According to r²SCAN+rVV10, C9H7N3OS in P-1 has an electron band mass of 8.00 m_0.
At the r²SCAN+rVV10 level, C10H7ClN4 in P-1 shows an electron band mass of 4.90 m_0.
At the r²SCAN+U level, Mn2Ca3O7 in Cmc21 shows an electron band mass of 0.53 m_0.
At the r²SCAN+rVV10 level, Ca6Te5 in C2/m shows an electron band mass of 0.57 m_0.
At the r²SCAN+U level, TiMn7Ca7SrO24 in R3m shows an electron band mass of 0.42 m_0.
At the r²SCAN+rVV10 level, C14H10BrNS in P-1 shows an electron band mass of 3.20 m_0.
At the r²SCAN level, ZnBa3Si2 in P21/c shows an electron band mass of 2.40 m_0.
At the r²SCAN+U level, RuCrAcO6 in C2 shows an electron band mass of 5.40 m_0.
According to r²SCAN, Sr2ScRuO6 in C2/m has an electron band mass of 0.78 m_0.
At the r²SCAN level, double perovskite He2CaZrF6 shows an electron band mass of 4.30 m_0.
According to r²SCAN, K3LuV2O8 in P-3m1 has an electron band mass of 1.90 m_0.
At the r²SCAN level, MnY2LiS5 in Cmc21 shows an electron band mass of 0.75 m_0.
At the r²SCAN+U level, CsVO5P in P212121 shows an electron band mass of 21.00 m_0.
At the r²SCAN level, GaRbAs2O7 in P-1 shows an electron band mass of 0.44 m_0.
At the r²SCAN+rVV10 level, La2SeS2 in Immm shows an electron band mass of 0.78 m_0.
At the r²SCAN+rVV10 level, C8H8CuN6O4 in P21/c shows an electron band mass of 2.50 m_0.
At the r²SCAN+rVV10 level, Tl2PbI2Br2 in I4/mmm shows an electron band mass of 0.31 m_0.
At the r²SCAN+rVV10 level, CdAg2Cs2Cl6 in R-3m shows an electron band mass of 0.31 m_0.
According to r²SCAN+rVV10, C9H10HoN3O9 in P-1 has an electron band mass of 9.20 m_0.
According to r²SCAN+rVV10, NpY2Cs2Se6 in C2/m has an electron band mass of 6.30 m_0.
According to r²SCAN, PdCu2LiCl6 in P1 has an electron band mass of 3.80 m_0.
At the r²SCAN+rVV10 level, Tl2IBr3 in Ibam shows an electron band mass of 1.10 m_0.
According to r²SCAN, Sm2O2S in P-3m1 has an electron band mass of 0.66 m_0.
According to r²SCAN+rVV10, C12H22N4O10 in P-1 has an electron band mass of 9.40 m_0.